Calculated properties

[rev-vdW-DF2//r²SCAN+rVV10] amorphous HfO2 with 6.7 OH per nm², reaction O-[C5H13O2Si]* + Hf(MeCp)2Me(OMe) → O-Hf(MeCp)2(OMe)* + [C5H13O2Si]Me* (Hf(MeCp)2Me(OMe) = methoxo(methyl)bis(methylcyclopentadienyl)hafnium) at a full inhibitor layer of trimethoxy(propyl)silane (bound by Si(nPr)(OMe)3 + H* → SiC5H13O2* + CH4O; 2.5 per nm²), less one molecule per cell,, 1.19 nm² cell (remark: not checked against measurements; a spectator ligand has slipped on or left its metal; an unconfirmed saddle; one patch of a glass that a learned potential made): transition-state energy (relative to the separated reactants) = 1.25 eV, activation barrier (from the adsorbed state) = 2.22 eV
[optB88-vdW//r²SCAN+rVV10] bare W(110) surface, reaction [S]* + Mo(NtBu)2(NMe2)2 → NMe2* + [S]Mo(NtBu)2(NMe2)* (Mo(NtBu)2(NMe2)2 = bis(tert-butylimido)bis(dimethylamido)molybdenum) at a full inhibitor layer of butanethiol (bound by BuSH → C4H9* + S* + ½ H2; 2.7 per nm²), surface cell area 1.48 nm² (remark: not checked against measurements; an unconfirmed saddle): transition-state energy (relative to the separated reactants) = 0.52 eV, activation barrier (from the adsorbed state) = 1.64 eV
[optB88-vdW//r²SCAN+rVV10] bare C54 TiSi2(001) surface, reaction Mo(C6H6)2 → C12H11Mo* + H* (by C-H scission), surface cell area 1.57 nm² (remark: r2SCAN+rVV10 missed its lab check on barriers; a structure isn't fully relaxed; the saddle may be that of another motion; the slab has a lower form): transition-state energy (relative to the separated reactants) = 0.47 eV
[rev-vdW-DF2//r²SCAN+rVV10] bare Cu(111) surface, reaction Ru(tmm)(CO)3 → Ru(CO)3* + tmm* (Ru(tmm)(CO)3 = tricarbonyl(trimethylenemethane)ruthenium) at a full inhibitor layer of 1-hexyne (bound by BuCCH → C6H9* + ½ H2; 6.1 per nm²), surface cell area 1.48 nm² (remark: not checked against measurements; from a constrained structure, not a true saddle; the inhibitors move aside, over an unknown barrier): transition-state energy (relative to the separated reactants) = 4.40 eV, activation barrier (from the adsorbed state) = 4.64 eV, shift of the transition-state energy by the inhibitor (inhibited less uninhibited surface, each at its best site) = 4.41 eV
[r²SCAN+rVV10] amorphous Si2N2O network, reaction Si-N + H2O → Si-OH + H-N of one molecule with one Si-N bond, averaged over 3 representative bonds (remark: barely checked against measurements; a learned potential made the glass; probably about 0.2 eV too low, to judge by coupled cluster on molecules; at some sites the attacked bond doesn't fully break): transition-state energy (relative to the free gas and the empty glass) = 2.29 eV
[HSE06-D3(BJ)//r²SCAN+rVV10] amorphous Ta2O5 with 4.7 OH per 100 Å² of surface, reaction Ru(tmm)(CO)3 → Ru(tmm)(CO)2* + CO (Ru(tmm)(CO)3 = tricarbonyl(trimethylenemethane)ruthenium) at a full inhibitor layer of trimethoxy(propyl)silane (bound by Si(nPr)(OMe)3 + H* → SiC5H13O2* + CH4O; 1.6 per nm²), surface cell area 1.27 nm² (remark: not checked against measurements; an unconfirmed saddle; one patch of a glass that a learned potential made; the slab has a lower form): transition-state energy (relative to the separated reactants) = 1.04 eV, activation barrier (from the adsorbed state) = 1.78 eV, shift of the transition-state energy by the inhibitor (inhibited less uninhibited surface, each at its best site) = 0.39 eV
[optB88-vdW//r²SCAN+rVV10] bare Ru(0001) surface, reaction [CH3O3S]* + Hf(NMe2)4 → NMe2* + [CH3O3S]Hf(NMe2)3* (Hf(NMe2)4 = tetrakis(dimethylamido)hafnium) at a full inhibitor layer of methanesulfonic acid (bound by MeSO3H → CH3SO3* + ½ H2; 5.7 per nm²), surface cell area 1.57 nm² (remark: not checked against measurements; a surface atom is drawn up, over an unknown barrier; from a constrained structure, not a true saddle; includes a rearrangement of the surface): transition-state energy (relative to the separated reactants) = 3.86 eV, activation barrier (from the adsorbed state) = 4.72 eV
[r²SCAN+rVV10] amorphous HfSiO4 network, reaction Hf-O + H2O → Hf-OH + H-O of one molecule with one Hf-O bond, search over bonds of this kind, lowest result (remark: barely checked against measurements; a learned potential made the glass; probably about 0.2 eV too low, to judge by coupled cluster on molecules; the search is unsure in glasses with a metal; the molecule may have easier ways to react; the attacked bond doesn't fully break): transition-state energy (relative to the free gas and the empty glass) = -0.79 eV
[r²SCAN+rVV10] clean (100)-oriented TiN surface, reaction RuO4 → RuO3* + O* at a full inhibitor layer of isopropanol (bound by iPrOH → C3H7O* + ½ H2; 5.0 per nm²), less one molecule per cell,, surface cell area 1.78 nm² (remark: not checked against measurements; from a constrained structure, not a true saddle; its electronic state is in doubt): transition-state energy (relative to the separated reactants) = -8.31 eV, shift of the transition-state energy by the inhibitor (inhibited less uninhibited surface, each at its best site) = -1.32 eV
[r²SCAN+rVV10] amorphous SiO2 with 4.1 OH per 100 Å² of surface, reaction [C2H3O2]* + Ru(EtCp)2 → EtCp* + [C2H3O2]Ru(EtCp) (Ru(EtCp)2 = bis(ethylcyclopentadienyl)ruthenium) at a full inhibitor layer of acetic acid (bound by AcOH + OH* → C2H3O2* + H2O; 3.4 per nm²), less one molecule per cell,, surface cell area 1.45 nm² (remark: not checked against measurements; from a constrained structure, not a true saddle; one patch of a glass that a learned potential made; the slab has a lower form): transition-state energy (relative to the separated reactants) = 2.18 eV, activation barrier (from the adsorbed state) = 2.93 eV
[optB88-vdW//r²SCAN+rVV10] amorphous Si3N4 with 4.3 NH2 and 4.3 NH per nm², reaction N-H* + Ti(NMe2)4 → N-Ti(NMe2)3* + HNMe2 (Ti(NMe2)4 = tetrakis(dimethylamido)titanium) at a full inhibitor layer of acetylacetone (enol) (bound by Hacac + NH2* → C5H7O2* + NH3; 3.4 per nm²), 1.16 nm² cell (remark: not checked against measurements; from a constrained structure, not a true saddle; its edge-sharing tetrahedra may be unusually reactive; one patch of a glass that a learned potential made; the slab has a lower form): transition-state energy (relative to the separated reactants) = 6.28 eV, activation barrier (from the adsorbed state) = 7.26 eV, shift of the transition-state energy by the inhibitor (inhibited less uninhibited surface, each at its best site) = 6.87 eV
[PBE0-D3(BJ) on r²SCAN+rVV10 geometries] amorphous silicon oxycarbide with 9% C and no H (modelled as Si42C10O64), reaction Si-C + H2 → Si-H + H-C of one molecule with one Si-C bond, lowest found in a search over such bonds (remark: barely checked against measurements; the glass is a bond-switching model; probably about 0.2 eV too low, to judge by coupled cluster on molecules): transition-state energy (relative to the free gas and the empty glass) = 1.44 eV
[r²SCAN+rVV10] SiBCN glass (H atomic fraction 8%, model stoichiometry Si28B24N54C8H10), reaction B-C + H2O → B-OH + H-C of one molecule with one B-C bond, for one 1.59 Å bond between the attacked B (bound to 2 N, 1 C) and the leaving C (bound to 3 B, 1 Si, at 99°, 116° and 126° to the bond), selected for a low-energy transition state (remark: barely checked against measurements; the glass is a bond-switching model; this glass's gap and easiest reactions may be those of defects; probably about 0.2 eV too low, to judge by coupled cluster on molecules): transition-state energy (relative to the free gas and the empty glass) = -0.11 eV, activation barrier (from the molecule's lowest state beside the bond) = 0.99 eV
[r²SCAN+rVV10] wurtzite CoO(0001) with 5.7 bridging OH per nm² (a model of cobalt's native oxide), reaction O-H* + MoOF4 → O-MoF4(OH)*, 1.40 nm² cell (remark: this method missed its lab check on barriers; a higher saddle may lie on the way; other bonds change too): transition-state energy (relative to the separated reactants) = -1.99 eV
[PBE0-D3(BJ) on r²SCAN+rVV10 geometries] amorphous Si44O66 (SiOₓ, x = 1.5), reaction Si-O + HF → Si-F + H-O of one molecule with one Si-O bond, averaged over 3 representative bonds (remark: barely checked against measurements; the glass is a bond-switching model; probably about 0.2 eV too low, to judge by coupled cluster on molecules): transition-state energy (relative to the free gas and the empty glass) = 1.16 eV, activation barrier (from the molecule's lowest state beside the bond) = 1.56 eV
[HSE06-D3(BJ)//r²SCAN+rVV10] amorphous Al2O3 with 7.2 OH per nm², reaction [C5H7O2]* + Mo(cht)(CO)3 → [C5H7O2]Mo(cht)(CO)2* + CO (Mo(cht)(CO)3 = tricarbonyl(cycloheptatriene)molybdenum) at a full inhibitor layer of acetylacetone (enol) (bound by Hacac + OH* → C5H7O2* + H2O; 3.6 per nm²), 1.11 nm² cell (remark: not checked against measurements; an unconfirmed saddle; one patch of a glass that a learned potential made; the slab has a lower form): transition-state energy (relative to the separated reactants) = 1.04 eV, activation barrier (from the adsorbed state) = 1.76 eV